Computed values

CHC adsorbed on Al/Sc-terminated Al3Sc(111) precovered with 13.8 N per nm², 1.16 nm² cell | RPBE//rev-vdW-DF2 (remark: the same calculation in rev-vdW-DF2 missed its lab check on clean surfaces; the surface itself rearranges; the layer rearranges into a lower form than its reference; the layer is metastable) | formation energy (reference species: CH₄(g), H₂(g)) 3.73 eV | change in adsorbate binding energy from the clean surface (positive = weakened, negative = strengthened) 0.02 eV
interstitial H near the strained-Si₀.₅Ge₀.₅/Si(001) interface (pseudomorphic), site 7.4 Å into the Si₀.₅Ge₀.₅ layer from interface 1, +1 charge state bonded to 1 Ge + 1 Si, -1 charge state bonded to 1 Si | r2SCAN (remark: one site in one model; the same calculation in HSE06 missed its lab check) | E(+1/-1) − EV, with EV of Si₀.₅Ge₀.₅ 0.03 eV
amorphous In-Ga-Zn oxide (In:Ga:Zn = 1:4:1), H atom (of a hydroxyl; nearest O at 0.987 and 1.62 Å; its O has Ga at 1.94 Å (which has 5 O), In at 2.09 Å (5 O)) at interstitial H (charge +1; as a hydroxyl; nearest metals Ga at 2.4 Å, Ga at 2.6 Å, In at 2.6 Å, Ga at 2.8 Å and Ga at 2.9 Å) | r2SCAN (remark: such values missed their lab check, which had only other elements; a learned potential made the glass; includes a lasting rearrangement of the glass) | NQCC C_Q for ²H 0.216 MHz | quadrupolar asymmetry 0.12
amorphous Al₂O₃ on an amorphous InGaZn₄O₇ substrate, mean line of the regular O atoms inside the amorphous Al2O3 in a stack | r2SCAN ΔSCF on HSE06 geometries (remark: one small model of the interface; includes this model's interface dipole) | O 1s BE vs. amorphous InGaZn₄O₇ VBM (calibrated to one measured line) 529.31 eV
the gas-phase oxidative addition CuCl + SiH2Cl2 → Cu(SiH2Cl)Cl2 | ωB97X-D3(BJ) | atomic charge of Cu in the first reactant from Hirshfeld population analysis 0.42 e | length of the reacting Si–Cl bond in the second reactant 2.04 Å | Mayer bond order (MBO) of the reactive Si–Cl bond in the second reactant 1.18 | Si Hirshfeld charge (reactant 2) 0.35 e
gas-phase reaction HfF → Hf + F | ωB97M-V//PBE0-D3(BJ) (remark: not checked against measurements; spin-orbit coupling is treated only roughly) | bond dissociation enthalpy, ΔH_298 646.2 kJ/mol | ΔG_rxn at 298 K and 1 bar 616 kJ/mol | ΔG_rxn at 500 K and 1 bar 595 kJ/mol | ΔG_rxn at 700 K and 1 bar 574 kJ/mol
reactant complex of the gas-phase protolysis WH2Cp2 + HCOOH → WH2(HCOO)Cp + CpH, calculated as a singlet | ωB97X-D3(BJ) | separation of the hydrogen and carbon atoms between which the reaction forms a bond 2.74 Å | H-C Mayer bond order (bond formed by the reaction) 0.00
trisilylamine adsorbed on β-Si3N4(0001) with 6.0 NH2 and 6.0 NH per nm², molecular adsorption, coverage 0.67 nm⁻² | r2SCAN+rVV10 (remark: not checked against measurements) | binding energy to the surface (negative if bound) -0.48 eV
gas-phase reaction Hf(N(CH3)2)3Cp + SiH3OH → Hf(N(CH3)2)2(OSiH3)Cp + HN(CH3)2, second reactant: a molecular model of a lone silanol, in its smallest model; surface modeled: silica | ωB97X-D3(BJ) | new Hf–O bond length in the first product 1.99 Å | Mayer bond order of the new Hf-O bond in the first product 0.92 | Hirshfeld stockholder charge on the first product's hafnium atom 0.66 e | length of the newly formed H–N bond in the second product 1.01 Å | Mayer bond order of the second product's new hydrogen–nitrogen bond 0.98
1,3-dimethylimidazol-2-ylidene adsorbed on hydroxylated anatase TiO2(001), with 4.7 terminal OH per nm², coverage 0.78 per nm², reacted: C5H9N2 (with H from the surface, unbound) | ωB97M-V//r2SCAN+rVV10 (remark: not checked against measurements; the real surface's reconstruction is left out; other products may be lower) | E_ads for reactive adsorption from the gas phase (negative if exothermic) -2.20 eV
Dy2O3 (Ia-3), interstitial Ta, in the growth that favours it most, with chemical potentials relative to the elements of 0 eV for Ta | r2SCAN with HSE06 band edges (remark: a lower state may be missing; an unsure finite-size correction; the guest's 4f shell is frozen; not checked against measurements) | formation energy E_f of the defect with charge +5 for a Fermi level at the top of the valence band -11.36 eV | formation energy E_f of the defect with charge +4 for a Fermi level at the top of the valence band -8.59 eV | formation energy E_f of the defect with charge +3 for a Fermi level at the top of the valence band -5.51 eV | defect formation energy E^f for a mid-gap Fermi level 2.27 eV
isolated neutral Ar–W atom pair, ΔE = E_pair − ΣE_atom, lowest electronic state identified | scalar-relativistic r2SCAN (remark: not checked against measurements; lacks spin-orbit coupling, which matters here) | interaction energy ΔE_int at 1.6 Å 12.67 eV | interaction energy ΔE_int at 1.8 Å 5.848 eV | interaction energy ΔE_int at 2 Å 2.957 eV | interaction energy ΔE_int at 2.2 Å 1.516 eV | interaction energy ΔE_int at 2.4 Å 0.761 eV | interaction energy ΔE_int at 2.6 Å 0.389 eV
alpha-TeO₂ (P4₁2₁2, #92), Ta replacing Te | r2SCAN | closest tantalum–oxygen distance, charge state +1 1.80 Å | off-centre displacement of the Ta atom at charge +1 0.24 Å | closest tantalum–oxygen distance, charge state -1 1.85 Å | off-centre displacement of the Ta atom at charge -1 0.13 Å
the reaction CCHCHCHCC* → CCHCHCHC* + C* on Ir(211) | r2SCAN+rVV10//rev-vdW-DF2 (remark: not checked against measurements) | energy of reaction with all species adsorbed separately -0.20 eV
NiCl(ads) on (Al,Ni)-terminated NiAl(110) with CH(ads) already present at 6.4 nm⁻², lateral cell area: 0.94 nm² | rev-vdW-DF2 (remark: the surface itself rearranges; the layer rearranges into a lower form than its reference) | adsorbate net charge from Bader charge analysis -0.48 e | change in work function due to adsorption 0.19 eV | highest adsorbate normal-mode frequency (harmonic approximation) 325 cm⁻¹
H-passivated Si(100)-2×1 with each dimer atom bonded to one H, reaction Si-H* + BuPO3H2 → Si-O2P(OH)Bu* + H2 (BuPO3H2 = butylphosphonic acid), slab cell with a surface area of 1.18 nm² | r2SCAN+rVV10 (remark: not checked against measurements) | adsorbed-product state energy with respect to the isolated reactants -1.05 eV | overall reaction energy, separated reactants to separated products -1.00 eV | reaction energy for desorption of the gaseous product 0.06 eV
amorphous oxide of In and Zn in the atomic ratio 1:5, O atom (neighbours Zn at 1.95 Å (which has 4 O), Zn at 2.04 Å (5 O), In at 2.15 Å (5 O), In at 2.24 Å (4 O); 2.93 Å from the defect) at an O vacancy holding one H (charge -1; as H on metal; the missing O was bonded to 3 In; nearest metals In at 2.1 Å, In at 2.1 Å, In at 2.3 Å, In at 3.5 Å and Zn at 3.5 Å) | LAK ΔSCF on r2SCAN geometries (remark: not checked against measurements; a learned potential made the glass; it may ionize in a larger cell; metals trap two of the electrons, and in HSE06 such forms are almost never as stable as charge +1; without the cell's charged background, about 0.2 eV higher per unit of positive charge) | oxygen 1s core-level binding energy minus its mean value in the film without defects -0.46 eV
Al3Ti (I4/mmm), D022 structure | RPBE on rescaled r2SCAN geometries (remark: not checked against measurements) | ballistic conductance per cross-sectional area of the bulk crystal for [001] transport at 300 K 0.489 ×10¹⁵ S/m²
cleavage of the Si-N bond in SiF₃-N(SiH₃)₂ (a Si3N4 model cluster) by aqueous F⁻, with 3 extra explicit water molecules and 1 M etchant, via an associative route | ωB97M-V/SMD//B3LYP-D4 (remark: this method missed its lab check; the change with temperature is unreliable; ωB97M-V's Si-N barriers are far below those from measured etch rates) | effective activation Gibbs energy at 80 °C (maximum rise above the lowest preceding minimum, reactants included) 63.9 kJ/mol | common logarithm of the transition-state theory (TST) rate per bond per second in 1 molar etchant at 80 °C 3.4
polar orthorhombic HfO₂ with Te substituting for 6.25% of the cations, no applied stress, one SQS realization with cell contents Hf₃₀Te₂O₆₄ | HSE06 | mean static relative permittivity at constant strain 21.9 | static dielectric constant for E ∥ a (long axis), clamped cell 20.0 | static dielectric constant along b at fixed strain 23.6 | clamped static relative permittivity along the polar axis c 22.0
MgO, interstitial Pd atom | HSE06 (remark: a lower state may be missing; this method missed its lab check on levels) | FWHM at 300 K of the luminescence from electron capture by a centre of charge +1 0.75 eV
gas-phase reaction Ru(acac)2(CO)2 → Ru(acac)2(CO) + CO, acac: acetylacetonate | a collision-limit estimate on CCSD(T)//PBE0-D3(BJ) with Lindemann falloff (remark: not checked against measurements) | upper bound on the rate constant as log10(k/s⁻¹), 300 °C, 100 Pa N₂ 2.8
Rh(111) with one Rh atom 4.3 Å below the surface replaced by Hf | r2SCAN+rVV10 on rescaled rev-vdW-DF2 geometries (remark: the same calculation in rev-vdW-DF2 missed its lab check on pure metals; the slab may have a lower magnetic state) | substitutional formation energy E_form (Hf supplied by solid hafnium, Rh removed to solid rhodium) -2.57 eV
methyl-terminated amorphous SiO₂ with residual OH (2.8 Si-CH₃ and 1.4 OH per nm²), a model of SiOCH, reaction Ru(tmm)(CO)3 → Ru(tmm)(CO)2* + CO (Ru(tmm)(CO)3 = tricarbonyl(trimethylenemethane)ruthenium) at a full inhibitor layer of HCOOH (bound by HCOOH + OH* → CHO2* + H2O; 1.4 per nm²), less one molecule per cell,, slab cell with a surface area of 1.45 nm² | r2SCAN+rVV10 (remark: not checked against measurements; one patch of a glass that a learned potential made; the slab may have a lower form) | adsorbed-product state energy with respect to the isolated reactants 0.96 eV | overall reaction energy, separated reactants to separated products 1.18 eV